{"formula": "hexagonal diamond Sn", "sg": "P63/mmc", "xc": "GFN1-xTB (tight binding)", "bulk elastic modulus [GPa]": 58, "experiment": "Sn (I41/amd): bulk modulus 54.2 GPa"}
{"formula": "SrAgIn", "sg": "P-62m", "xc": "vdW-DF2", "formation energy per atom [eV/atom]": -0.4}
{"formula": "LaY3Ge2Mo2O16", "sg": "C2, no. 5", "case": "(010) biaxial strain, ε = -1.5%", "xc": "DFT-r2SCAN", "strain energy per atom [meV/atom]": 5.708, "avg. in-plane stress (+ = tension) [GPa]": -4.762}
{"formula": "Nb4MoSi3C8", "sg": "P3m1", "case": "-1.6% biaxial strain in the (0001) plane", "xc": "DFT-PBEsol", "cell volume per atom [Å³/atom]": 12}